First-principles data

LiBaInCl6 [#149]; GGA-PBEsol (remark: without LO-TO splitting); maximum zone-center phonon frequency (no LO-TO splitting): 275 cm-1
FrCrSe2(11-20) surface [#166], 7.7-Å-thick slab; HSE06 (remark: doubtful: it includes the strain energy of another functional's geometry); surface formation energy: 0.3 J/m2
BaIrCu [#12]; PET-OMat-S (machine-learned potential) (remark: without LO-TO splitting); maximum zone-center phonon frequency (no LO-TO splitting): 233 cm-1
Na2H4AlO4Cl [#129], neutral interstitial chlorine, pure-element reservoirs, 48-atom supercell; PET-OMat-S (machine-learned potential); defect formation energy: 1.6 eV
KGeCl3 [#11], indium substitutional on germanium, 1 out of 6; HSE06; lattice parameter along the a axis: 5.659 Å; b-axis length: 7.129 Å; lattice parameter c: 8.208 Å; average distance from the dopant site to its 3 nearest neighbors: 2.478 Å; relative variation of the volume per atom: 1.307 %
Cu2SnTe3 [Cm]; LDA; average DOS within approximately ±0.4 eV of the Fermi level: 0.214 states/eV per atom
IrCoGe4 [P4/mmm], Pt substituting for Ir, 1 in 4; r²SCAN; substitution energy: -0.4 eV
Ga4Al6P5Sb5 [P1]; LDA; calculated energy gap between occupied and unoccupied states: 0.027 eV